DFT results

Calculations on NaCaTiTaO6 (Pc, monoclinic) with DFT-HSE06 yield a calculated minimum direct band gap of 4.12 eV.